Computed values

| Formula | Space group | System | Method | Remark | Result |
|---|---|---|---|---|---|
| gaseous triisopropoxooxovanadium (VO(OiPr)3) | - | V atom (bonded to 4 O), one molecule in free space | r²SCAN ΔSCF on r²SCAN+rVV10 geometries | its lab check passed, but lacked some of these elements; less sure for a transition metal in a compound | V 2p3/2 XPS peak shift on the binding-energy scale (zero at V bonded to O and 3 Cl in gas-phase VOCl<sub>3</sub>) -2.10 eV; initial-state part of the V 2p3/2 shift (relative to V bonded to O and 3 Cl in gaseous VOCl3) -1.89 eV; final-state (screening) part of the V 2p3/2 shift (relative to V bonded to O and 3 Cl in gaseous VOCl3) -0.21 eV |
| CH<sub>3</sub>CH<sub>2</sub>C* dissociation to CH<sub>3</sub>CHC* + H* at the (211) surface of rhodium | - | - | harmonic transition-state theory on rev-vdW-DF2 | this method missed its lab check on barriers | log10 of the forward rate constant in s⁻¹ at 200 °C 7.7; log10 of the forward rate constant in s⁻¹ at 300 °C 8.5; log10 of the forward rate constant in s⁻¹ at 400 °C 9.2; log10 of the reverse rate constant in s⁻¹ at 300 °C, per site at unit coverages 6.3 |
| gadolinium-doped wurtzite AlN (33.3% of cation sites) | - | film orientation (0001), -1% biaxial strain, Al<sub>32</sub>Gd<sub>16</sub>N<sub>48</sub> simulation cell, one quasi-random structure | r²SCAN+rVV10 | - | unit-cell volume per cation site 25.18 Å3; c/a axial ratio 1.595; mean u parameter 0.3849; mean in-plane stress (tensile positive) -2.6 GPa |
| gas-phase reaction SnMe3(acac) → SnMe2(acac) + Me | - | acac: acetylacetonato | r²SCAN-D4//PBE0-D3(BJ) | - | bond-breaking enthalpy at 298 K 249.3 kJ mol⁻¹ |
| sublimation Ga2(C6H9F3NO)2(Me)4(s) → Ga2(C6H9F3NO)2(Me)4(g) (C6H9F3NO has SMILES CC(C)(C)N=C([O-])C(F)(F)F) | - | ordered model of a disordered molecular solid, space group P21/c, 2 formula units in the primitive cell, assumed isostructural with the aluminum analog | r²SCAN+rVV10//rev-vdW-DF2 | the same calculation in rev-vdW-DF2 missed its lab check on differences between like compounds | E<sub>sub</sub> (no ZPE or thermal corrections) 131.6 kJ mol⁻¹; Δ<sub>sub</sub>H at 298 K (approximated by static Δ<sub>sub</sub>E − 2RT) 126.6 kJ mol⁻¹ |
| non-crystalline TiO<sub>2</sub> with 4.1 surface OH groups per square nanometer | - | MoF6 adsorbed, slab cell with a surface area of 1.46 nm² | ωB97M-V//r²SCAN+rVV10 | not checked against measurements; one patch of a glass that a learned potential made | ΔE<sub>ads</sub> for the molecularly adsorbed state (negative = stable) -0.97 eV |
| fluorite-type CoSi<sub>2</sub> | - | Ir<sub>Co</sub> center | RPBE | not checked against measurements | relaxation volume 8.0 Å3; slope of the defect formation energy versus biaxial strain in the (001) plane (tensile positive) -64 meV/%; slope of defect formation energy vs. axial tensile strain, uniaxial stress in the [100] direction -20 meV/% |
| dissociative electron attachment to gas-phase B(OH<sub>2</sub>) giving B⁻ + H<sub>2</sub>O | - | - | ωB97M-V//ωB97X-D3(BJ) | not checked against measurements; the neutral has a lower form | thermodynamic threshold (T = 0 K) -0.09 eV |
| non-crystalline HfO<sub>2</sub> with 6.7 surface OH groups per square nanometer | - | full inhibitor layer of phenylphosphonic acid (bound by PhPO3H2 + OH* → PC6H5O3* + H* + H2O), supercell area 1.19 nm², surface density 3.3 molecules per nm² | r²SCAN+rVV10 | one patch of a glass that a learned potential made; the first product reacted further | HOMO level of the slab relative to vacuum -5.53 eV; lowest unoccupied level of the slab relative to vacuum -1.44 eV |
| amorphous 1:3:2 indium-gallium-zinc oxide | - | O atom (bonded to 1 Ga and 2 Zn at 1.78 to 1.96 Å), undefected host, quenched structure no. 3 | HSE06 on r²SCAN geometries | such values missed their lab check; a learned potential made the glass | nuclear quadrupole coupling constant C_Q of ¹⁷O 5.78 MHz |
| Al(CH3)2ClI(ads) + TiI3(ads) → Ti(CH3)I3(ads) + Al(CH3)ClI(ads) on Al-terminated γ-TiAl(110) | - | - | rev-vdW-DF2 | the saddle is only one stage's, and another may be higher; the barrier may be too low, as DFT didn't follow the whole path; DFT didn't follow the whole path | Al-C bond length in the transition state (breaking bond) 3.24 Å; C–Ti distance in the transition state, forming bond 2.46 Å; transition-state imaginary-mode wavenumber with immobile slab atoms, sign dropped 23 cm⁻¹; net Bader charge of the adsorbate at the transition state -1.56 e; ZPE(TS) − ZPE(reactant state) -0.01 eV |
| 4H-SiC | P63mc | interstitial N next to interstitial N, 4H polytype, charge -1, spin 1/2, about C1 symmetry, nucleus: Si with 4 C at 1.85 to 1.90 Å, 2.52 Å from the atom with the most spin | r²SCAN on HSE06 geometries | this charge is never the stable one | atomic spin population (Voronoi partitioning) 0.058 electrons |
| substitutional Sb on the S site in freestanding 1T-HfS<sub>2</sub> monolayer | - | - | r²SCAN+rVV10 | a lower bound, as the guest's own compounds aren't counted; not checked against measurements | Hf-rich formation energy for charge state q = 0, with antimony supplied from solid Sb 0.98 eV; S-rich formation energy for charge state q = 0, with antimony supplied from solid Sb 3.58 eV |
| non-crystalline SiO<sub>2</sub> with 4.1 surface OH groups per square nanometer | - | reaction O-H* + MoCl5 → O-MoCl4* + HCl at a full inhibitor layer of phenylphosphonic acid (bound by PhPO3H2 + OH* → PC6H6O3* + H2O; 3.4 per nm²), less one molecule per cell,, slab cell with a surface area of 1.45 nm² | optB88-vdW//r²SCAN+rVV10 | not checked against measurements; one patch of a glass that a learned potential made; the slab has a lower form | reaction energy between isolated reactants and isolated products 0.02 eV |
| substrate-free 1L 2H-WSe<sub>2</sub> with one C adatom | - | - | r²SCAN+rVV10 | the same atoms are lower as another defect; such values missed their lab check | acceptor level (1−/0) above E<sub>v</sub> 1.80 eV; acceptor level (1−/0) below E<sub>c</sub> -0.10 eV; charge-state transition energy E(0/-1) on the absolute vacuum scale -3.54 eV |
| Sb replacing one Si atom at a depth of 3.1 Å in Ni-terminated δ-Ni<sub>2</sub>Si(100) | - | crystal axes b, a, c in order of increasing length | BEEF-vdW on rescaled rev-vdW-DF2 geometries | the same calculation in rev-vdW-DF2 missed its lab check on pure metals; the clean slab may be magnetic | E<sub>form</sub>(Sb_Si) with respect to SbH<sub>3</sub>(g) − 3/2 H<sub>2</sub>(g) and solid Si 0.47 eV |
| an O vacancy holding two H in amorphous In-Ga-Zn oxide (In:Ga:Zn = 5:1:6) | - | 7 sampled sites that can trap electrons, Fermi level at the conduction band minimum | HSE06 (relaxed in HSE06) | a learned potential made the glass; not checked against measurements | fraction of sites with stable charge state +2 100 % |
| a Ga dangling bond (backed by two As and one O) near the interface of Al2O3 on Ga-terminated GaAs(001) | - | 0.8 Å into the GaAs from interface 1, the upper cation-terminated (001) face of GaAs against Al2O3, total charge 0, reaction: Ga• + H2 → Ga-H + H | r2SCAN meta-GGA | one path at one site in one model; the released atom ends up bonded, not free; the H2 is bound to the site; not checked against measurements | energy of the reaction-path starting point relative to the neutral dangling bond and H<sub>2</sub> at infinite separation 0.45 eV; relative energy of the transition state (zero: separated neutral dangling bond and H<sub>2</sub> gas molecule) 1.12 eV; final-state energy relative to the isolated neutral dangling bond and gas-phase H<sub>2</sub> 0.31 eV; ΔE<sub>rxn</sub> (separated reactants → separated products) 1.49 eV |
| isolated neutral Cl–Mo atom pair | - | zero of energy at infinitely separated atoms, lowest electronic state obtained | scalar-relativistic PBE0 | not checked against measurements | pair potential V(r) at r = 1.2 Å 47.56 eV; pair potential V(r) at r = 1.3 Å 30.11 eV; pair potential V(r) at r = 1.4 Å 18.72 eV; pair potential V(r) at r = 1.5 Å 11.00 eV; pair potential V(r) at r = 1.6 Å 5.653 eV; pair potential V(r) at r = 1.8 Å -0.406 eV |
| alpha-Al<sub>2</sub>O<sub>3</sub> | R-3c, rhombohedral | Co<sub>i</sub> center, overall spin moment 2 μB when the defect charge is +1, 1 μB when it is 0 | HISS | one charge is never the lowest (negative U); a lower electronic state was found; such values missed their lab check | optical ionization energy (vertical) for electron detrapping from charge 0 3.79 eV; vertical emission energy for radiative capture of a hole by the defect in charge state 0 5.66 eV |
| non-crystalline Ta<sub>2</sub>O<sub>5</sub> with 4.7 surface OH groups per square nanometer | - | reaction O-H* + MoO2Cl2 → O-MoOCl2(OH)* at a full inhibitor layer of ethanol (bound by EtOH + OH* → C2H5O* + H2O; 4.7 per nm²), less one molecule per cell,, slab cell with a surface area of 1.27 nm² | r²SCAN+rVV10 | one patch of a glass that a learned potential made; the slab has a lower form | QTAIM charge of the reacting H atom at the transition state 0.65 e; QTAIM charge of the reacting Mo atom at the transition state 2.60 e |
| one N atom replacing one O atom in amorphous In-Ga-Zn oxide (In:Ga:Zn atomic ratio 3:2:1) | - | original O-site coordination: 1 Ga + 2 In at 1.84, 2.08 and 2.11 Å, respectively | HSE06 (relaxed in HSE06) | a learned potential made the glass; not checked against measurements, and a related check on crystals missed; one site in one model | donor level (0/1+) below E<sub>c</sub> 0.54 eV; acceptor level (1−/0) below E<sub>c</sub> 0.25 eV; transition level (1−/1+) above E<sub>v</sub> 2.13 eV; donor level (0/1+) above E<sub>v</sub> 1.98 eV; acceptor level (1−/0) above E<sub>v</sub> 2.27 eV |
| one F atom replacing one O atom in a-InGaZnO<sub>4</sub> | - | O site originally coordinated by Ga (1.89 Å), two Zn (2.07 and 2.15 Å) and In (2.13 Å) | DD-PBE0 | a learned potential made the glass; not checked against measurements; one site in one model | reaction energy for filling the oxygen vacancy with ½F<sub>2</sub> (charge state 0 → +1, Fermi level at the CBM, negative if favorable) -3.97 eV; reaction energy for filling the oxygen vacancy with ½F<sub>2</sub> (charge state +2 → +1, Fermi level at the CBM, negative if favorable) -4.36 eV |
| gaseous Ti(NMe2)3 | - | name: tris(dimethylamido)titanium | ωB97M-V without VV10//ωB97X-D3(BJ) | not checked against measurements | α<sub>iso</sub> (static, electronic) 22.3 Å3 |